Calculated properties

CuInSn, (101) thin film, ~11 Å slab cut parallel to {111} of the cubic parent structure, with Bi occupying the outermost In sites by r2SCAN -> WF 4.17 eV
Hf3Nb2C3N2, (110) thin film, about 9 Å thick, orientation given in the ordered crystal's axes, with boron in place of the outermost carbon by r2SCAN (remark: doubtful) -> WF 3.80 eV
Sc3NiAl3Si2(10-10) surface (P-62m), 5.7 Å slab by PBEsol -> WF 3.69 eV
double perovskite Ca2FeMoO6(010) surface, 8.3 Å slab by r2SCAN (remark: doubtful) -> WF 4.19 eV